{"compound": "breakdown of Mo(CH₂CHCH₂)(CO)₂ already adsorbed on molybdenum (111) into Mo(CO)₂* and CH₂CHCH₂*", "method": "harmonic transition-state theory on rev-vdW-DF2", "remark": "this method missed its lab check on barriers; the barrier may be far too high, as the path may not begin at the reactant's lowest pose", "log10 of the forward rate constant in s⁻¹ (200 °C)": 6.6, "log10 of the forward rate constant in s⁻¹ (300 °C)": 8.0, "log10 of the forward rate constant in s⁻¹ (400 °C)": 8.9, "log10 of the backward rate constant in s⁻¹ (300 °C, per site at unit coverages)": 10.4}
{"compound": "α-cristobalite SiO₂(101) terminated by 4.9 non-geminal single silanol groups per nm²", "system": "reaction O-Mn(C5H5)* + N2H4 → O-Mn(NHNH2)* + CpH (co-reactant's ligand exchange; following O-H* + MnCp2 → O-Mn(C5H5)* + CpH; the grafted Mn is bonded to one O and one OH of the surface), 1.63 nm² simulation cell", "method": "ωB97M-V//r2SCAN+rVV10", "remark": "r2SCAN+rVV10 missed its lab check on barriers; other bonds change too; the reference surface isn't in its lowest form", "reverse barrier (from the adsorbed products) [eV]": 0.75, "overall barrier (largest rise from any state to a later one, desorption included) [eV]": 1.51}
{"compound": "F-covered Si(100)-p(2×1) with all dimers doubly occupied (one F per dimer Si)", "system": "surface Si atom (bonded to F and 2 Si, and to C of the adsorbate; 1.4 Å below the adsorbate-free surface's top heavy atom) beside reacted CO2 (inserted into a surface Si-Si bond), θ = 0.85 nm⁻²", "method": "HSE06 ΔSCF on r2SCAN+rVV10 geometries", "remark": "other products may be lower", "core-level Si 2p3/2 binding energy (from the vacuum level of the adsorbate-free surface, calibrated to one measured line) [eV]": 107.16, "core-level Si 2p3/2 binding-energy shift (relative to the substrate's own line) [eV]": 1.44}
{"compound": "breakdown of Ir(CH₂CHCH₂)(CO)₃ already adsorbed on iridium (100) into Ir(CO)₃* and CH₂CHCH₂*", "method": "optB88-vdW//rev-vdW-DF2", "remark": "this method puts whole depositions too far uphill", "reaction energy (each species adsorbed separately) [eV]": -0.49}
{"compound": "substitutional Rh atom in the top layer of Ru(101̄1)", "method": "r2SCAN+rVV10 on rescaled rev-vdW-DF2 geometries", "remark": "the same calculation in rev-vdW-DF2 missed its lab check on pure metals", "substitution energy (Rh taken from solid Rh, Ru returned to solid Ru) [eV]": -0.44, "segregation energy (from the like site 4.4 Å deep, negative if this site is favored) [eV]": -0.42}
{"compound": "single silver adatom at the B-type step edge, with its triangular microfacet, on osmium (0001)", "method": "transition-state theory on PBEsol with r2SCAN+rVV10's prefactor", "remark": "the same calculation in r2SCAN+rVV10 missed its lab check on barriers", "rate per path of hopping on the terrace (25 °C) [s⁻¹]": 2.8e+10, "rate per path of hopping on the terrace (100 °C) [s⁻¹]": 5.9e+10}
{"compound": "solid Gd(thd)3(bipy)", "system": "molecular crystal, space group P-1, 2 formula units per primitive cell, hypothetical packing copied from the Dy analogue", "method": "PBE0-D4//rev-vdW-DF2", "remark": "the same calculation in rev-vdW-DF2 missed its lab check on differences between like compounds", "static sublimation energy (no vibrations) [kJ/mol]": 176.7, "sublimation enthalpy at 298 K [kJ/mol]": 172.4, "D4 dispersion part of the static sublimation energy [kJ/mol]": 220.9}
{"compound": "interstitial H in amorphous In-Ga-Zn oxide (In:Ga:Zn = 2:1:2)", "system": "161-atom sample no. 2", "method": "r2SCAN + transition-state theory", "remark": "a learned potential made the glass; the activation energy is too high, to judge by measurements", "log10 of the defect's diffusivity in cm²/s (charge +1, at 100 °C)": -19.4, "log10 of the defect's diffusivity in cm²/s (charge +1, at 200 °C)": -15.4, "log10 of the defect's diffusivity in cm²/s (charge +1, at 300 °C)": -12.9, "log10 of the defect's diffusivity in cm²/s (charge +1, at 400 °C)": -11.1}
{"compound": "Al(MeCp)I2 adsorbed on Al-terminated D023-ZrAl3(110)", "method": "r2SCAN+rVV10//rev-vdW-DF2", "remark": "the same calculation in rev-vdW-DF2 missed its lab check on binding energies; some starts fell apart, so it may be short-lived", "harmonic free energy of adsorption at 10 Pa (200 °C) [eV]": -1.04, "harmonic free energy of adsorption at 10 Pa (300 °C) [eV]": -0.75, "harmonic free energy of adsorption at 10 Pa (400 °C) [eV]": -0.47}
{"compound": "amorphous In-Ga-Zn oxide (In:Ga:Zn = 2:1:3)", "system": "O atom (bonded to 2 In and 2 Zn; 3.37 Å from the defect) at an O vacancy holding two H (charge +2; as one H on metal and a hydroxyl; the missing O was bonded to 4 In; nearest metals In at 2.2 Å, In at 2.2 Å, In at 2.5 Å, Zn at 3.0 Å and In at 3.1 Å)", "method": "HSE06 on r2SCAN geometries", "remark": "such values missed their lab check; a learned potential made the glass; includes a lasting rearrangement of the glass", "quadrupole coupling C_Q of ¹⁷O [MHz]": 3.22}
{"compound": "In(CH3)3 on bare Ag(111)", "system": "non-dissociative adsorption, θ = 0.87 nm⁻²", "method": "r2SCAN+rVV10", "remark": "this method missed its lab check", "adsorption energy (negative if bound) [eV]": -1.05}
{"compound": "β-Si3N4(0001) with 6.0 OH and 6.0 NH per nm²", "system": "C atom (in C11H24N3Zr; bonded to 3 H and N; one of 6 alike) of reacted ZrCp(NMe2)3 (turned into C11H24N3Zr (with H from the slab, on O)), coverage 0.67 per nm²", "method": "HSE06 ΔSCF on r2SCAN+rVV10 geometries", "remark": "not checked against measurements; the surface is metastable, as it has a lower form; other products may be lower", "core-level C 1s binding-energy shift (relative to C bonded to 3 H and N in gaseous ZrCp(NMe2)3) [eV]": -0.16}
{"compound": "breaking of the Si–O bond by an aqueous H₂F₃⁻ ion in a Si(NH₂)₃-OSiH₃ cluster representing silicon oxynitride", "system": "1 M etchant, 3 more waters treated explicitly, associative channel, distinct from the lowest-lying path found", "method": "r2SCAN-D4/SMD//B3LYP-D4", "remark": "this method missed its lab check", "Gibbs energy barrier at 25 °C (largest rise from the reactants or any minimum reached first) [kJ/mol]": 84.7}
{"compound": "hydroxylated α-Al₂O₃(0001) (15.3 bridging OH/nm²)", "system": "band of the bend of OH bonded to two Al (the highest in wavenumber of 3 such; one mode per cell) at the reacting site after the step O-H* + SiPh(OMe)3 → O-SiPh(OMe)2* + MeOH, slab model with a cell area of 1.4 nm²", "method": "r2SCAN+rVV10", "remark": "not checked against measurements; the product may have lower forms", "infrared intensity (per cell, field normal to the surface) [km/mol]": 0.0}
{"compound": "diamond-cubic germanium", "system": "As_{Ge}–Sb_{Ge}, ground-state structure at each charge state q", "method": "DD-r2SCAN", "remark": "the pair may not be bound", "relaxation volume (charge +2, Fermi level at the valence band top) [Å³]": 16.8, "relaxation volume (charge +2, Fermi level at the conduction band bottom) [Å³]": 32.3, "slope of the formation energy with tensile biaxial strain in the (001) plane (charge +2, Fermi level at the valence band top) [meV/%]": -101, "slope of the formation energy with tensile strain under uniaxial stress along [110] (charge +2, Fermi level at the valence band top, minimum over orientations) [meV/%]": -51, "slope of the formation energy with tensile strain under uniaxial stress along [110] (charge +2, Fermi level at the valence band top, maximum over orientations) [meV/%]": -48}
{"compound": "gas-phase dissociation MnCp(CO)2(PF3) → Mn(CO)2(PF3) + Cp", "method": "r2SCAN-D4//ωB97X-D3(BJ)", "remark": "not checked against measurements; the double hybrid and the other functionals disagree", "bond dissociation energy at 0 K [eV]": 4.89}